DFT results

Within r2SCAN+SOC, a (1 0 0)-oriented surface of LaIrPdGa2 (P4/nmm, No. 129) (8.5 Å film) is found to have a γ_surf of 1.19 J m⁻².